DFT results

Al4TeSeS2 [P3m1, trigonal], same cell size and shape as Ga4TeSeS2 by GW (G0W0 from PBE) → calculated minimum direct energy gap 2.339 eV
InPt [Pm-3m] by PET-OMat-S (machine-learned potential) → G_VRH 26.46 GPa, Young's modulus E in the Hill approximation 74.41 GPa, elastic modulus C11 151.2 GPa, elastic modulus C12 122.2 GPa, elastic modulus C44 39.48 GPa, νH 0.406
MnFeAl2Sn2 [P-4m2], -1.2% biaxial strain in the (001) plane by DFT-LDA → DOS near EF (about ±0.2 eV) 0.776 states/eV per atom, spin polarization near the Fermi level -58.26 %, maximum site-projected spin moment 1.860 μ_B
InAlO3 [P63/mmc, hexagonal], (10-10) plane strained biaxially by +2%, remaining dimensions unchanged by DFT (PBE) (remark: doubtful) → hole effective mass (harmonic mean over directions) 1.528 m_0